First-principles data

DFT (PBEsol) gives Li4ZrTiO6 (space group C2) a mean electronic relative permittivity of 4.713 and a long-wavelength refractive index (mean over directions) of 2.171.
DFT (PBE) predicts that 2H-GaP (remark: doubtful) has a mean electronic relative permittivity of 10.35 and a long-wavelength refractive index (mean over directions) of 3.217. In the lab, GaP (F-43m) shows an electronic permittivity of 9.075 (single crystal). In the lab, GaP (zinc blende, F-43m) shows a refractive index of 3.452 (at 545 nm).
DFT (PBEsol) gives rhombohedral Sn$_2$K$_2$O$_3$ (space group R-3m, No. 166) (remark: doubtful) a mean electronic relative permittivity of 5.454 and a long-wavelength refractive index (mean over directions) of 2.336.
DFT (PBE) gives anti-Ruddlesden-Popper Sr4Sb2O (space group I4/mmm) (remark: doubtful) a mean electronic relative permittivity of 9.380 and a long-wavelength refractive index (mean over directions) of 3.063.
DFT (PBEsol) predicts that rocksalt RbH has a mean electronic relative permittivity of 2.957.
PBE+D4 gives Be4Se3S (space group P-43m) a mean electronic relative permittivity of 5.837, a long-wavelength refractive index (mean over directions) of 2.416 and a birefringence (extraordinary less ordinary index) of 0.000.
DFT (PBEsol) predicts that PbGe$_2$Si$_3$C$_6$ (space group P31m, No. 157) has a mean electronic relative permittivity of 8.553 and a long-wavelength refractive index (mean over directions) of 2.925.
DFT (PBEsol) predicts that SnZrBa$_2$O$_6$ (space group P4/mmm, No. 123) has a mean electronic relative permittivity of 4.699, a long-wavelength refractive index (mean over directions) of 2.168 and a birefringence (extraordinary less ordinary index) of -0.007.
DFT (PBE) gives vacancy-ordered double perovskite HfRb$_2$Cl$_6$ a mean electronic relative permittivity of 2.706, a long-wavelength refractive index (mean over directions) of 1.645 and a birefringence (extraordinary less ordinary index) of 0.000.
DFT (PBE) predicts that PbGeCl$_4$ (space group Pmn2$_1$, No. 31) has a mean electronic relative permittivity of 3.662 and a long-wavelength refractive index (mean over directions) of 1.914.
DFT (PBE) gives ordered In$_{0.5}$Al$_{0.5}$N (space group P3m1, No. 156) (remark: doubtful) a mean electronic relative permittivity of 6.691 and a long-wavelength refractive index (mean over directions) of 2.587.
DFT (PBE) gives ordered Na$_2$AgSb$_{0.5}$As$_{0.5}$ (space group Amm2, No. 38) (remark: doubtful) a mean electronic relative permittivity of 12.27 and a long-wavelength refractive index (mean over directions) of 3.502.
DFT (r2SCAN) predicts that ordered MgSn$_{0.5}$Si$_{0.5}$N$_2$ (space group P2$_1$, No. 4) has a mean electronic relative permittivity of 4.774 and a long-wavelength refractive index (mean over directions) of 2.185.
DFT (PBEsol) gives CsKGe2I6 (space group R3m) (remark: doubtful) a mean electronic relative permittivity of 8.951 and a long-wavelength refractive index (mean over directions) of 2.992.
DFT (PBEsol) predicts that AgLiCl$_2$ (space group Pmmn, No. 59) has a mean electronic relative permittivity of 4.102 and a long-wavelength refractive index (mean over directions) of 2.025.
DFT (PBE) predicts that Tl$_3$AsSeS$_2$ (space group Cm, No. 8) (remark: doubtful) has a mean electronic relative permittivity of 9.236 and a long-wavelength refractive index (mean over directions) of 3.039.